According to DFT-HSE06, a sheet of ScBiSb2Se2Te4 (remark: doubtful: it includes the strain energy of another functional's geometry) has a ΔE_mix vs. isostructural 2D BiSbSeTe2 and 2D ScSbSeTe2 of 8.253 meV per atom.